DFT results

Mo2ReS6 in Cm, sheet, 1 layer / DFT (LDA) / mean density of states in a window of roughly ±0.2 eV centred on E_F 0.492 states/eV per atom
MoSiC2(11-20) slab in R3m, no. 160, 7.8 Å slab / PET-OMat-S (machine-learned potential) / surface energy σ 1.9 J m⁻²
Cd2AsCl in P3m1 / DFT-PBE / mean atomic volume 31 Å3/atom
Ga3PAsSb(100) slab in Imm2, no. 44, 4.0 Å slab / HSEsol / conduction band minimum below the vacuum level 3.5 eV
Co-Al compound CoAl, (110) surface slab, thickness ~8 Å, Ru replacing the outermost Al atoms / DFT-PBE / magnetic moment 0.7 μB per atom
FeTa2O6 in P42/mnm, (100) surface, 4.8 Å film / DFT-r2SCAN / ionisation energy 5.2 eV
Ge4SSe2Te in Pm, no. 6, neutral Te-site vacancy, 32-atom host supercell / r²SCAN+rVV10 / computed largest E_g near the Fermi energy 0.609 eV / computed E_LUMO − E_HOMO 0.609 eV
L10-ordered GaMn(110) slab, 9.4 Å slab / MACE-MPA-0 (machine-learned potential) / surface energy σ 1.3 J m⁻²